Simulation summary

* decomposition of surface-bound RuCl2(CO)2 to RuCl2(CO)* and CO* on Ru/Si-terminated CsCl-type RuSi (110): RPBE//rev-vdW-DF2 (remark: this method puts whole depositions too far uphill) reaction energy relative to isolated adsorbed species, without coadsorbate interactions -0.31 eV
* clean (111) facet of Cu, reaction [I]* + Ru(EtCp)2 → EtCp* + [I]Ru(EtCp) (Ru(EtCp)2 = bis(ethylcyclopentadienyl)ruthenium) at a full inhibitor layer of iodoethane (bound by EtI → C2H5* + I*; 2.7 per nm²), surface cell area 1.48 nm², p = 10 Pa: transition-state theory on rev-vdW-DF2//r2SCAN+rVV10 (remark: not checked against measurements; no saddle was found; the products lie above the transition state; with estimated vibrations) base-10 logarithm of the per-site net rate in s⁻¹ at 150 °C, assuming no competing reactions -34.6, base-10 logarithm of the per-site net rate in s⁻¹ at 250 °C, assuming no competing reactions -27.4, base-10 logarithm of the per-site net rate in s⁻¹ at 350 °C, assuming no competing reactions -22.6